First-principles data

HISS run on Pt₂CoIrLa₆ [#146] finished: density of states within about 0.4 eV of the Fermi energy = 0.607 states/eV per atom
HSE06 hybrid DFT run on SnAgPt₆ [#123], Vac(Pt)⁰ defect (next to 4 Ag and 8 Pt), 32-atom supercell finished: density of states within about 0.4 eV of the Fermi energy = 0.647 states/eV per atom
DFT (PBEsol) run on Ba₂SO₅ [#5] (remark: doubtful: two programs disagree under PBEsol) finished: average electron effective mass = 1.31 m_0
DFT-LDA run on AlRu₄Nb₂Ti [#166], Cᵢ⁰ defect, 32-atom supercell finished: density of states within about 0.4 eV of the Fermi energy = 0.426 states/eV per atom